Q: What does r2SCAN give for Mn7F16 [R-3]?
A: The bulk modulus K is 72 GPa.

Q: What does r2SCAN give for Ba4HfO6 [R-3c]?
A: The bulk modulus K is 84 GPa.

Task: estimate the r2SCAN result for Ba3Ir [P63/mcm].
Answer: bulk modulus K 9 GPa

Q: What does r2SCAN give for Y4AlN3 [P63/mmc]?
A: The bulk modulus K is 120 GPa.

Task: estimate the r²SCAN+rVV10 result for O8P2Zn3 [C2/c].
Answer: bulk modulus K 51 GPa

Q: What does r2SCAN give for Al2Ge2Sr3 [Immm]?
A: The bulk modulus K is 44 GPa.

Task: estimate the r2SCAN result for T2-phase B2GeNb5.
Answer: bulk modulus K 221 GPa

Q: What does r2SCAN give for AlIrLiTi [F-43m]?
A: The bulk modulus K is 153 GPa.

Task: estimate the r2SCAN result for LiPd7 [Fm-3m].
Answer: bulk modulus K 161 GPa

Task: estimate the r2SCAN result for AgAlBr4 [P-42c].
Answer: bulk modulus K 9 GPa

Q: What does r2SCAN give for DyMgPd [P-62m]?
A: The bulk modulus K is 77 GPa.

Q: What does r²SCAN+rVV10 give for ordered Mg0.5Cd0.5Te [I-42d]?
A: The bulk modulus K is 40 GPa.

Task: estimate the r2SCAN result for CaLa4Si3O13 [P-3].
Answer: bulk modulus K 125 GPa

Q: What does r2SCAN give for Ba2W3O10 [C2/m]?
A: The bulk modulus K is 131 GPa.

Task: estimate the r²SCAN+rVV10 result for Bi2F4O [C2/c].
Answer: bulk modulus K 65 GPa

Task: estimate the PBEsol result for C2Hf3N [Immm].
Answer: bulk modulus K 262 GPa